Computed values

Calculations on an extra N atom in amorphous TiN (mean over cells) with r²SCAN (remark: not checked against measurements; a most stable site has a host atom moved to another place, and a lower one may have been missed; exchange with the host's own atoms wasn't searched, and may be easier; a learned potential made the glass) yield a zero-point vibrational correction to E_a for diffusion of -0.03 eV.
Calculations on a single O atom inserted into amorphous Hf41Si11N48 (averaged over cells) with r²SCAN (remark: not checked against measurements; an unconverged hop may be higher; the glass itself settled at a saddle, which makes this unsure; a most stable site has a host atom moved to another place, and a lower one may have been missed; a learned potential made the glass) yield a zero-point vibrational correction to E_a for diffusion of -0.02 eV.
Calculations on a single C atom inserted into amorphous Ta50N32O18 (averaged over cells) with r²SCAN (remark: not checked against measurements; a most stable site has a host atom moved to another place, and a lower one may have been missed; a cell of the glass isn't fully settled; the settled glass's own saddles weren't calculated, which makes the barrier unsure; leaves out a cell with no converged saddle; a learned potential made the glass) yield a zero-point vibrational correction to E_a for diffusion of -0.03 eV.